Simulation summary

Formula & Space group & System & Method & Remark & Result \\
\hline
rhombohedral MgAg & No. 166 & (10$\bar{1}$0) surface, 5.2 Å film & PBE & doubtful: it includes the strain energy of another functional's geometry & surface energy 0.98 J/m^2 \\
MoC & - & (10$\bar{1}$0)-oriented slab, about 8 Å thick, with P for the outermost C & PBEsol & - & calculated band gap E$_g$ 0.00 eV \\
orthorhombic GaAlAsP & No. 24 & - & PET-MAD-S 1.6 (machine-learned potential) & - & E$_{mix}$ (ref. GaAlP$_2$ and GaAlAs$_2$, both P$\bar{4}$m2) 4.060 meV per atom \\
inverse spinel MgGa2O4 & Imma & neutral Mg vacancy, 28-atom cell, from the pure elements & r2SCAN+D3(BJ) & doubtful: it includes the strain energy of another functional's geometry & E$_{form}$ 9.78 eV \\
rhombohedral GaLuO$_3$ & No. 161 & - & PBEsol & - & elastic constant C$_{44}$ 68.45 GPa; highest zone-center phonon frequency of the computed cell 644.4 1/cm; Poisson's ratio (Voigt–Reuss–Hill average) 0.305; aggregate compressional wave velocity V$_P$ 5.394 km s⁻¹; aggregate shear-wave velocity V$_S$ 2.855 km s⁻¹; Debye temperature from elastic constants 425.9 K \\
Al2PAs & Cm & Sn substituting for As (site 3 of 3), 8.33% Sn & PBEsol0 & doubtful & calculated largest gap near E$_F$ 1.306 eV; cell spin magnetic moment 1 Bohr magnetons \\
monoclinic GeSi$_2$C$_2$Sn & No. 8 & neutral missing germanium atom (v$_{\mathrm{Ge}}$), 36-atom cell & r²SCAN & - & electronic density of states near the Fermi level (within about 0.4 eV) 0.098 states/eV per atom \\
hcp Zr & - & substitutional hafnium atom (Hf$_{\mathrm{Zr}}$), 2.78% Hf & r²SCAN & - & electronic density of states near the Fermi level (within about 0.4 eV) 0.953 states/eV per atom \\
tetragonal LaSi$_2$NbO$_8$ & No. 119 & - & MACE-MPA-0 (machine-learned potential) & - & compression modulus 163 GPa \\
tetragonal ZrGa$_3$ & No. 139 & niobium replacing zirconium (Nb$_{\mathrm{Zr}}$), 1 in 9 & PBEsol & - & electronic density of states near the Fermi level (within about 0.4 eV) 0.281 states/eV per atom \\
rhombohedral ordered W$_{0.5}$Mo$_{0.5}$B$_2$ & No. 160 & (11$\bar{2}$0) surface, 7.5 Å film & PBE & - & workfunction 4.95 eV \\
MgCdCu2O4 & Pm & - & PBEsol & - & net magnetic moment μ 0.15 μB/atom \\